homogeneous gas-phase protolytic reaction between Rh(CH3O)2F4 and CH3OH producing Rh(CH3O)3F3 and HF by PBE0-D3(BJ)//ωB97X-D3(BJ) (remark: the same calculation in ωB97M-V missed its lab check on transition metals' reaction enthalpies) => enthalpy of reaction at 298 K -55.2 kJ mol⁻¹
H grain-boundary diffusion in the Σ = 11 (113)[1-10] symmetric tilt GB of FCC Cu by RPBE (remark: the same calculation in r2SCAN missed its lab check) => energy of substitutional H relative to the lowest-energy H configuration there 0.68 eV, energy of the H interstitial relative to the lowest-energy H configuration there 0.00 eV
bare (0001) face of beta-Si3N4, surface Si atom (bonded to 3 N, and to Si of the adsorbate; 0.1 Å below the adsorbate-free surface's top heavy atom) beside the adsorbed product of the step SiCl3* → SiCl2* + Cl* (earlier: Si2Cl6 dissociates at its bond to SiCl3; SiCl3 = trichlorosilyl), adsorption density 0.67 nm⁻² by r2SCAN ΔSCF on r2SCAN+rVV10 geometries (remark: its lab check passed, but had no case like this; the surface is metastable, as it has a lower form; the product may have lower forms) => binding energy Eb of the silicon 2p3/2 level with respect to the vacuum level of the surface without adsorbates (calibrated to one measured line) 107.07 eV, silicon 2p3/2 core-electron binding energy shift (ΔCEBE) from the same level in the substrate 0.27 eV, initial-state contribution to the substrate-referenced silicon 2p3/2 binding-energy shift 0.58 eV, final-state (screening) contribution to the Si 2p3/2 binding energy shift from the substrate line -0.31 eV
W (Pm-3n), A15 structure, in tension along [100], other stresses relaxed by RPBE (remark: the same calculation in r2SCAN missed its lab check; in r2SCAN an instability sets in before the peak) => ideal tensile strength (ITS, first local maximum in true stress) 44.6 GPa
dinickel silicide (Pnma), Ag impurity, Δμi ≤ 0 and vacancy E_f ≥ 0 as the only bounds on the rich limits, no limits from other compounds by optB86b-vdW on r2SCAN geometries (remark: not checked against measurements; the whole cell distorts, so it may depend on the cell's size; this route is in doubt) => equilibrium Ea for interstitial diffusion from the ground-state site, Ni-rich 5.05 eV, equilibrium Ea for interstitial diffusion from the ground-state site, Si-rich 4.65 eV
CH3CHC adsorbed on Al/Cu-terminated η2-CuAl (001) (b < c < a axis convention) by r2SCAN+rVV10//rev-vdW-DF2 (remark: the same calculation in rev-vdW-DF2 missed its lab check) => E_f (vs. CH4(g), H2(g)) 3.79 eV
gaseous CoCp(C4H6), name: (butadiene)(cyclopentadienyl)cobalt by B2GP-PLYP-D3(BJ)//ωB97X-D3(BJ) (remark: not checked against measurements; a ground state's spin is unsure; spin-contaminated) => anion vertical detachment energy (after anion rearrangement) 1.42 eV
oxidative-addition intermediate in the homogeneous gas reaction between RuCl4 and N2H4 that produces Ru(NH2)2Cl4, on the singlet surface, new bonds made with the old ones still present by ωB97X-D3(BJ) (remark: spin-contaminated) => sum of Hirshfeld charges on the atoms of the first reactant -0.55 e
amorphous In-Zn oxide (In:Zn = 1:3), O atom (neighbours Zn at 2.01 Å (which has 4 O), Zn at 2.02 Å (4 O), In at 2.17 Å (5 O), In at 2.36 Å (5 O); 2.58 Å from the defect) at an O vacancy (charge +2; the missing O was bonded to 2 In and 2 Zn; nearest metals In at 2.4 Å, In at 2.5 Å, Zn at 2.5 Å, Zn at 2.9 Å and Zn at 2.9 Å), 1 eV broadening, energy scale calibrated to ZnO's measured peak by r2SCAN with half a core hole (remark: such values missed their lab check; a learned potential made the glass) => O K-edge XANES onset energy at σ = 0.25 Mb 531.33 eV, normalized first moment of the O K-edge XAS spectrum over 528–548 eV 538.07 eV, O K-edge NEXAFS peak position (1st of 3) 534.2 eV, hν at the 2nd of 3 O K-edge absorption maxima 537.1 eV, position of the 3rd of 3 oxygen K-edge X-ray absorption peaks 543.8 eV
amorphous InGaZnO4 with 6.9 OH per nm², Al atom (in AlCl; bonded to Cl, and to 3 O of the surface) of the adsorbed product of the step O-H* + O-AlCl2* → (O)2AlCl* + HCl (earlier: AlCl3 monomer binds at O-H and loses Cl as HCl), coverage 0.86 per nm² by r2SCAN+rVV10 (remark: one small patch, and a learned potential made the glass; the surface is metastable, as it has a lower form; the product may have lower forms) => aluminum–chlorine bond length 2.16 angstrom, shortest Al–O bond length to the surface 1.73 angstrom, longest Al–O bond length to the surface 1.80 angstrom, vertical position with respect to the top non-H surface atom prior to adsorption -0.1 angstrom
adatom of silicon on the (111)-oriented palladium surface, lowest-energy site at a coverage of 1.7 Si/nm² by r2SCAN+rVV10 on rescaled rev-vdW-DF2 geometries (remark: the same calculation in rev-vdW-DF2 missed its lab check on pure metals) => adsorption energy of Si referenced to solid Si, negative if exothermic -1.36 eV
α-calcium fluoride, La_{Ca}-O_{F} associate, minimum-energy configuration at every charge state by DD-r2SCAN (remark: the supercell may bias an open shell's anisotropy; not checked against measurements) => lowest eigenvalue of the elastic dipole tensor in charge state +1, with the Fermi level at the VBM (positive for lattice expansion) 4.8 eV, elastic dipole P_mid (intermediate eigenvalue, positive for outward expansion of the crystal), charge +1, EF = VBM 8.9 eV, maximum eigenvalue of the elastic dipole tensor Pij for q = +1 and EF = E_VBM (positive = expansive) 8.9 eV
amorphous In-Ga-Zn oxide (In:Ga:Zn = 3:2:1), In atom (with a share of the trapped electrons; neighbours O at 2.15, 2.21, 2.28 and 2.58 Å; nearest metal In at 2.79 Å; 4.69 Å from the defect) at interstitial H (charge -1; as a hydroxyl; nearest metals Ga at 2.4 Å, In at 2.8 Å, In at 3.0 Å, In at 3.2 Å and Ga at 3.2 Å) by r2SCAN (remark: not checked against measurements; a learned potential made the glass; it may ionize in a larger cell; metals trap two of the electrons, and in HSE06 such forms are almost never as stable as charge +1; includes a lasting rearrangement of the glass; without the cell's charged background, about 0.2 eV higher per unit of positive charge; with the core hole its sign may differ) => In 1s binding energy shift in the initial-state approximation, relative to the In mean in the pristine film 0.60 eV, initial-state In 1s core-level shift (CLS) from the same atom's binding energy in the pristine structure 0.23 eV
WSSe homobilayer with atomic sequence Se-W-S-S-W-Se from the bottom, on the sliding pathway from AbA BcB to AbA CaC, +2% in-plane biaxial strain, sites labeled bottom to top, uppercase for anions and lowercase for cations by LDA (remark: not checked against measurements) => C11 (2D, monolayer) 125.3 N/m, C12 (2D, monolayer) 24.4 N/m
reaction Ru(PhEt)(chd)(g) + 35/4 O2(g) → Ru(s) + C6H6(g) + 8 CO2(g) + 9/2 H2(g) + 3/2 H2O(g), PhEt: ethylbenzene, chd: 1,3-cyclohexadiene by ωB97M-V with measured sublimation enthalpies (remark: this method missed its lab check) => change in enthalpy on reaction, ΔH, at 298 K -37.04 eV
a-In-Zn-O (cation ratio In:Zn = 1:5), Zn atom (bonded to 4 O at 1.92 to 2.08 Å), pristine, quenched model 3 by r2SCAN (remark: such values missed their lab check; a learned potential made the glass) => ⁶⁷Zn quadrupolar coupling constant C_Q 21.9 MHz, quadrupole asymmetry parameter η 0.41
gas-phase dissociation Ti(tBu)(OMe)3 → Ti(OMe)3 + tBu by PBE0-D3(BJ)//ωB97X-D3(BJ) (remark: not checked against measurements) => D_0 1.93 eV
zirconium disilicide (Cmcm), Zr vacancy (V_{Zr}) diffusion, self-diffusion, c the shortest and b the longest axis by r2SCAN => relaxation volume in the lowest-energy state -8.2 Å³, transition-state relaxation volume 9.0 Å³
α-quartz silicon dioxide (P3221), Mg_{Si}-S_{O} associate, minimum-energy configuration at every charge state by HSE06 (remark: the supercell may bias an open shell's anisotropy; not checked against measurements) => biaxial strain coefficient of the formation energy ((001) plane, tensile strain positive) in charge state -1, Fermi energy at the valence-band maximum -123 meV/%, rate of change of the formation energy with uniaxial-stress tensile strain along [100], q = -1, Fermi energy at the valence band edge, lowest value over orientations -98 meV/%, max. dE_f/dε over orientations (uniaxial stress ∥ [100], tensile ε > 0, q = -1, EF = E_VBM) 3 meV/%
Si(110), with one H on each top Si atom, etch step (*Si)Si(OH)3 + H2O(g) → *SiH + Si(OH)4(g) (H2O breaking the last Si-Si back bond; once the site has reacted with 2 H2O), 1.25 nm² cell by HSE06-D3(BJ)//r2SCAN+rVV10 (remark: not checked against measurements) => initial-state adsorption energy Ead (negative for binding) -0.47 eV
amorphous In-Ga-Zn oxide (In:Ga:Zn = 1:1:2), metal with a share of the trapped electrons at interstitial H (charge -1; with two electrons trapped on metals) by LAK on r2SCAN geometries (remark: such values missed their lab check; a learned potential made the glass; some sites may ionize in a larger cell; some sites aren't minima in HSE06; most sites include a lasting rearrangement of the glass; most sites are probably less stable than at charge +1) => site-averaged magnitude of the ⁷¹Ga NMR quadrupolar coupling C_Q (8 such Ga sites) 22.0 MHz, absolute ⁷¹Ga C_Q (lowest of 8 sites where that metal is Ga) 7.4 MHz, max abs(C_Q) of ⁷¹Ga for 8 sites with Ga as that atom 31.9 MHz, ⁷¹Ga NMR C_Q magnitude spread (1σ, 8 sites where that atom is Ga) 6.9 MHz
zinc(II) oxide, P_{O} center, spin state with total moment 0 μB for defect charge +3 and 1 μB for defect charge +2, metastable form of the defect at charge +3 by r2SCAN (remark: the same atoms are lower as another defect; it has rearranged away from the named sites; one charge is never the lowest (negative U); this method missed its lab check) => (3+/2+) defect level above the top of the valence band 0.96 eV, (3+/2+) defect level below the bottom of the conduction band 0.30 eV
AlCl3* on AlCl-precovered Ir(111), 4.8 AlCl nm⁻², supercell area of 1.03 nm² by r2SCAN+rVV10//rev-vdW-DF2 (remark: the same calculation in rev-vdW-DF2 missed its lab check on clean surfaces; an adsorbed state may be short-lived) => energy of adsorption (negative = exothermic) -2.39 eV, change in E_ads with respect to the pristine surface (positive = less strongly bound) 0.07 eV
divanadium nitride (P-31m), vacancy-mediated migration of Sb, substitutional on the V site, paired with a V vacancy, chemical potentials limited by the elemental phases or spontaneous vacancy formation, competing compounds neglected by RPBE on r2SCAN geometries (remark: the same calculation in r2SCAN missed its lab check; diffusion in real samples may be far faster) => activation energy for diffusion including vacancy formation in the vanadium-rich limit 4.42 eV, activation energy for diffusion including vacancy formation in the nitrogen-rich limit 3.15 eV
pristine Rh(111) slab, band of the symmetric Rh-Si stretch of SiH bonded to Cl and two Rh (mixed with the Si-Cl stretch of Cl bonded to Rh and Si; one mode per cell) at the reacting site before the step SiH2Cl* → SiH2* + Cl* (earlier: SiH2Cl2 dissociates at its bond to Cl), 1.0 nm² surface cell by r2SCAN+rVV10 (remark: such values missed their lab check in r2SCAN+rVV10) => harmonic normal-mode frequency 439 cm-1, ν̃_harm with H replaced by ²H 418 cm-1
unpassivated (010) face of β-Ga2O3, ordered monolayer of the alcohol C10H5F17O (R-OH → RO* + H*, R = 1H,1H,2H,2H-perfluorodecyl, H* on a surface anion) by optB88-vdW on rev-vdW-DF2 geometries (remark: this kind of calculation missed its lab check; at one density or more, includes a rearrangement of the surface) => preferred areal density based on per-molecule energy (1.46 versus 2.91) 1.46 molecules/nm²
theta-aluminum oxide, N_{O}-N_{O} associate, charge -1, spin 1/2, on the O site with 3 Al at a mean 1.79 Å and the O site with 3 Al at a mean 1.79 Å, about C2h symmetry, nucleus: O with 3 Al at 1.75 to 1.90 Å, 2.81 Å from the atom with the most spin, mean of 4 alike by HSE06 (remark: this charge is never the stable one) => smallest-magnitude principal value of the ¹⁷O hyperfine tensor -0.17 MHz, intermediate-magnitude principal value of the ¹⁷O hyperfine tensor -0.24 MHz, oxygen-17 hyperfine interaction tensor eigenvalue farthest from zero -3.24 MHz, core-polarisation term of the isotropic ¹⁷O HFCC 0.64 MHz
a-In–Ga–Zn–O with cation ratio In:Ga:Zn = 1:4:1, O atom (bonded to 3 In and 1 Ga; 3.71 Å from the defect) at an O vacancy holding one H (charge +1; as H on metal; the missing O was bonded to 1 In, 2 Ga and 1 Zn; nearest metals Ga at 1.8 Å, In at 2.3 Å, Ga at 2.8 Å, Zn at 2.9 Å and Zn at 3.2 Å) by r2SCAN (remark: not checked against measurements; a learned potential made the glass; without the cell's charged background, about 0.2 eV higher per unit of positive charge; with the core hole its sign may differ) => O 1s binding energy shift in the initial-state approximation, relative to the O mean in the pristine film -0.22 eV, initial-state O 1s core-level shift (CLS) from the same atom's binding energy in the pristine structure -0.19 eV
SiHCl2 adsorbed on Ru/Si-terminated CsCl-type RuSi(110) precovered with 12.3 O per nm², 0.97 nm² cell by RPBE//rev-vdW-DF2 (remark: the same calculation in rev-vdW-DF2 missed its lab check on clean surfaces; the surface itself rearranges; the layer rearranges into a lower form than its reference; the search may have missed a lower arrangement of the layer; may include a further rebuilding of the surface) => formation energy E_f with respect to gaseous HCl, SiH4 and H2 -0.53 eV, change in E_ads with respect to the pristine surface (positive = less strongly bound) 1.63 eV
a-Ga-Zn-O (cation ratio Ga:Zn = 1:5), Zn atom (bonded to 5 O; 3.99 Å from the defect) at an O vacancy (charge 0; the missing O was bonded to 1 Ga and 2 Zn; nearest metals Zn at 1.6 Å, Zn at 1.6 Å, Ga at 2.4 Å, Zn at 2.7 Å and Zn at 2.8 Å) by r2SCAN (remark: not checked against measurements; a learned potential made the glass; with the core hole its sign may differ) => Zn 1s binding energy shift in the initial-state approximation, relative to the Zn mean in the pristine film 0.16 eV, initial-state Zn 1s core-level shift (CLS) from the same atom's binding energy in the pristine structure 0.11 eV
polar orthorhombic (Pca21) ZrO2 with Ti on 12.5% of the cation sites, (111) film at -2% biaxial strain, one quasi-random Zr28Ti4O64 cell, lowest unconstrained path found for polarization reversal in 32 formula units by r2SCAN+rVV10 => VTS per cation 32.53 Å³, calculated band-gap energy (at the transition state) 3.43 eV
a-In–Ga–Zn–O with cation ratio In:Ga:Zn = 1:3:2, In atom (bonded to 6 O at 2.12 to 2.24 Å), pristine, quenched model 6 by r2SCAN (remark: such values missed their lab check, which had only other elements; a learned potential made the glass) => C_Q (e²qQ/h) of ¹¹⁵In 137 MHz, quadrupole asymmetry parameter η 0.73